crystal  symmetry  theory  remark  formation energy from the elements [eV atom⁻¹]
CaZnOTe  P63mc  MS0  -  -1.68
BaAsH  #11  PBEsol+D3  -  -0.87
Mg$_3$ZnHg$_2$O$_6$  #6  SevenNet-l3i5+D3(BJ) (machine-learned potential)  -  -1.73
half-Heusler TaRhSn  -  MS-PBEl  -  -0.51
PbGe$_2$Br$_6$  #12  LAK  doubtful: it includes the strain energy of another functional's geometry  -0.85
monoclinic CaSnN2O8  C2/m  PBEsol  -  -0.92
YIrP  P-62m  vdW-DF-cx  doubtful: it includes the strain energy of another functional's geometry  -1.19
Ba$_2$TlInSb$_2$  #8  rev-vdW-DF2  -  -0.70